First-principles data

Task: estimate the r²SCAN+U result for orthorhombic MnOF (space group Imma).
Answer: field gradient Vzz (Mn) 1.28 ×10²¹ V/m², field gradient's asymmetry (Mn) 0.34, quadrupole coupling size (Mn) 10.2 MHz, highest NQR line (Mn) 2.99 MHz, field gradient Vzz (O) -7.94 ×10²¹ V/m² and field gradient's asymmetry (O) 0.34

Q: What does r²SCAN give for Y3MgAl8 (space group R3m)?
A: The field gradient Vzz (Mg) is -0.08 ×10²¹ V/m², the field gradient's asymmetry (Mg) is 0.00, the quadrupole coupling size (Mg) is 0.400 MHz and the highest NQR line (Mg) is 0.120 MHz.